TaMo6 (space group R-3m) by r2SCAN-L → electronic density of states near the Fermi level (within about 0.2 eV) 0.512 states/eV per atom
Co2Al5 (space group P63/mmc), Zn substituting for Co (6-fold site), 1 in 8 by HSE06 (remark: doubtful: it includes the strain energy of another functional's geometry) → energy of substitution 2.6 eV
Cu7Ge (space group Fm-3m, No. 225), neutral antisite Ge on the Cu sublattice (next to 12 Cu), 32 atoms per supercell by OFR2 → electronic density of states near the Fermi level (within about 0.4 eV) 0.312 states/eV per atom
CsLiTlBi (space group R3m, No. 160), Sn at the Bi position, 1 out of 8 by PBEsol → energy of substitution 0.7 eV
BaSc2As2 (101) (space group I4/mmm, No. 139), 8.3 Å thin film by PET-OMat-S (machine-learned potential) → surface energy per unit area 0.7 J m⁻²
Rb2K2HgP2 (space group R-3m, No. 166), Sb at the P position, 1 out of 8 by r2SCAN → energy of substitution -0.2 eV
Pd4Ni5 (space group I4/mmm, No. 139) by PET-OMat-S (machine-learned potential) → G_VRH 68.02 GPa, Hill Young's modulus EH 181.1 GPa, elastic tensor component C11 291.6 GPa, elastic tensor component C12 95.34 GPa, elastic tensor component C13 150.2 GPa, elastic tensor component C33 237.2 GPa
In2Ga2N3As (space group Cm, No. 8), neutral antisite As on the Ga sublattice (site 1 of 2), pure-element reservoirs, 32-atom supercell by PBEsol → formation energy E_f 2.7 eV
CaMgTe2Mo2O12 (space group P-4, No. 81) by LDA (remark: doubtful: it includes the strain energy of another functional's geometry) → alloy formation enthalpy from the P21212 parent compounds MgTeMoO6 and CaTeMoO6 -2.278 meV atom⁻¹
Rh3Ga (space group Pm-3m) by PBEsol → atomic volume 14 Å³ per atom
ZrS2I2 (space group C2/m, No. 12), sheet, N = 4 layers by r2SCAN+D3(BJ) → conduction band minimum below the vacuum level 4.6 eV
Hf2ZnIn (space group P4/mmm), (110) surface, 6.4 Å film by MS-PBEl (remark: doubtful: it includes the strain energy of another functional's geometry) → surface energy per unit area 1.5 J m⁻²
SrLu2O4 (space group Cmcm, No. 63) by r2SCAN+rVV10 → calculated widest DOS gap near the Fermi level EF 3.373 eV, calculated energy of the lowest unoccupied state relative to the highest occupied state 3.373 eV
Sr3AuIn3Ge2 (space group P31m), neutral Sr vacancy, 27-atom cell, from the pure elements by r2SCAN (remark: doubtful: it includes the strain energy of another functional's geometry) → formation energy E_f 3.0 eV
Ca3Mg4Y2, (0001) film, roughly 10 angstroms thick, using the ordered phase's crystallographic axes, outermost calcium atoms replaced by sodium by SCAN+rVV10 → work function Φ 2.8 eV
InGaS3 (space group P6_1, No. 169), Ir at the In position, 1 out of 6 by r2SCAN → energy of substitution 2.3 eV
Sc4AgZn5 (space group P4/mmm), neutral Zn vacancy (site 2 of 3), 40-atom cell, from the pure elements by r2SCAN → formation energy E_f 1.3 eV
Sc2Ni5Cu5 (space group Pmmm, No. 47), neutral vacant Sc site (next to 10 Cu and 8 Ni), 24 atoms per supercell by r2SCAN+rVV10 → electronic density of states near the Fermi level (within about 0.4 eV) 0.729 states/eV per atom
Ni (111), 14.0 Å thin film by PBEsol (remark: doubtful) → net magnetic moment μ 0.6 μ_B/atom
KTl2Br3 (space group C2/m), Cl substituting for Br (site 2 of 2), 1 in 15 by HSE06 → a-axis length 8.208 Å, lattice parameter b 14.26 Å, cell length c 4.743 Å, average distance from the impurity site to the 6 nearest atoms 3.284 Å, volumetric strain based on volume per atom -0.794 %
Ba2TlNbO6 (space group R-3, No. 148), neutral vacant Nb site, pure-element reservoirs, 40-atom supercell by MS0 (remark: doubtful: it includes the strain energy of another functional's geometry) → formation energy E_f 16.2 eV
Hf2ZrS4Se2 (space group C2, No. 5), sheet, layer count 1 by HSE06+D3 (remark: doubtful) → effective mass of electrons 0.42 m₀
ordered SnS1.5Se0.25Te0.25 (space group R3m, No. 160) by PBEsol → a-axis length 7.580 Å, cell length c 17.81 Å, ρ 4.911 g/cm3, mean nearest-neighbour distance 2.614 Å, average distance d_avg from Sn to the 6 nearest atoms 2.637 Å
Li2TaO3 (space group C2/m) by HSEsol → calculated widest DOS gap near the Fermi level EF 2.781 eV, calculated energy of the lowest unoccupied state relative to the highest occupied state 1.389 eV
ordered Cs0.5Rb0.5K2OCl (space group P4/m, No. 83) by r2SCAN (remark: doubtful) → hole conductivity effective mass (directional harmonic mean) 0.964 m₀
ordered Hf0.75Zr0.25S0.25Se1.75 (space group P3m1, No. 156), Bi at the Se position (site 7 of 7), 1 out of 21 by r2SCAN+D3(BJ) → a-axis length 3.738 Å, cell length c 24.88 Å, average distance from the impurity site to the 3 nearest atoms 3.000 Å, volumetric strain based on volume per atom 0.651 %
Lu4SeS3 (space group Pm-3m) by r2SCAN+D4+SOC → electronic density of states near the Fermi level (within about 0.4 eV) 0.390 states/eV per atom
SmScGe (space group I4/mmm, No. 139) by HSE06 → electronic density of states near the Fermi level (within about 0.2 eV) 0.221 states/eV per atom, spin polarization near EF 60.81 %, largest local spin magnetic moment μ_spin 5.846 μB
ordered Hf0.25Zr0.75IrSb (space group P-42m, No. 111) by LDA → electronic density of states near the Fermi level (within about 0.4 eV) 0.324 states/eV per atom, alloy formation enthalpy from the P-42m parent compounds HfIrSb and ZrIrSb -13.88 meV atom⁻¹
Ge4C (110) (space group C2/m, No. 12), 3.6 Å thin film by PET-OMat-S (machine-learned potential) → surface energy per unit area 0.6 J m⁻²
Mg2Cd4S3Se3 (space group P2/m), neutral F interstitial, 24-atom cell, from the pure elements by r2SCAN → formation energy E_f -1.7 eV
Ba8V7O22 (space group R-3m, No. 166), Ti at the vanadium position (site 4 of 4), 1 out of 7 by PBEsol → electronic density of states near the Fermi level (within about 0.4 eV) 0.220 states/eV per atom, spin polarization near EF 50.52 %, total magnetization of the cell 4 μB, largest local spin magnetic moment μ_spin 1.235 μB